First-principles data

WC predicts that BeGa2O4 (space group P21/m, No. 11) (biaxially strained by +1.2% in the (001) plane) has a mean atomic volume of 11.6 A^3/atom.
SevenNet-0 (machine-learned potential) predicts that MgFeCr4O8 (space group Imm2, No. 44) (+1.5% [100] uniaxial strain) (remark: doubtful) has an energy relative to the unstrained structure of 0.794 meV/atom and a uniaxial tensile stress (negative in compression) of 1.593 GPa.
rev-vdW-DF2 predicts that SnNbS2Se2 (space group P3m1, No. 156) has an E_form of -0.55 eV per atom.
GGA-PBE predicts that ordered NiGe0.5Si0.5 (space group P21/m, No. 11) (with the lattice vectors of Pt2GeSi) has an average DOS within approximately ±0.2 eV of the Fermi level of 0.403 states/eV per atom.